When L21 Co₂TiSn (transition: Curie) is calculated with PBE force theorem, the Curie-Weiss temperature by the force theorem is 534 K, the magnon bandwidth by the force theorem is 613 meV and the spin-wave stiffness by the force theorem is 454 meV Å². As measured, Co2TiSn (Fm-3m) has a Curie-Weiss temperature of 376 K (L2_1).
When Co₅NiPt₂ (P4/mmm, no. 123) (transition: Curie) is calculated with PBE force theorem, the Curie-Weiss temperature by the force theorem is 1360 K, the magnon bandwidth by the force theorem is 557 meV and the spin-wave stiffness by the force theorem is 674 meV Å².